Calculated properties

compound	space group	case	method	remark	smallest-magnitude principal value of the ⁶⁹Ga hyperfine tensor [MHz]	middle principal value of A(⁶⁹Ga) by magnitude [MHz]	⁶⁹Ga A-tensor eigenvalue of largest magnitude [MHz]
zinc-blende GaAs	F-43m	Be on Ga's site next to O on As's site, charge -1, spin 1/2, about Cs symmetry, nucleus: Ga with 4 As at 2.45 to 2.46 Å, 4.05 Å from the atom with the most spin, mean of 2 alike	HSE	this charge is never the stable one; the isotropic part lacks core polarization	131	133	149
beta-Ga₂O₃	-	substitutional tellurium impurity at the oxygen site (TeO), charge +1, spin 1/2, on the O site with 3 Ga at a mean 1.91 Å, about Cs symmetry, nucleus: Ga with 3 O at 1.82 to 1.83 Å and 1 Te at 2.51 Å, 2.51 Å from the atom with the most spin	HSE	this charge is never the stable one; the isotropic part lacks core polarization	-28.5	-29.6	-31.1
GaN	-	manganese–calcium defect pair (MnGa–CaGa), charge 0, spin 3/2, about Cs symmetry, nucleus: Ga with 4 N at 1.93 to 1.95 Å, 3.23 Å from the atom with the most spin, mean of 2 alike	HSE	the isotropic part lacks core polarization	17.5	18.7	23.2
GaP	-	hydrogen–vacancy defect pair (Hᵢ–V(Ga)), charge -1, spin 1/2, about Cs symmetry, nucleus: Ga with 4 P at 2.35 to 2.38 Å, 2.35 Å from the atom with the most spin	HSE	the isotropic part lacks core polarization	-51.5	-53.6	-56.9